First-principles data

formula, system, theory, IAO charge on Sn [e], mean intrinsic atomic orbital charge per glycinate ligand [e], IAO partial charge of the most positively charged hydrogen atom [e]
water-solvated [Sn(C₂H₄NO₂)₂] complex, "distorted pyramidal, with the ion at the apex, singlet, ligand bound by 2 amine N and 2 carboxyl O; ligand, in any protonation state: glycinate", ωB97M-V/SMD//B3LYP-D4 with no outer waters, 1.06, -0.53, 0.335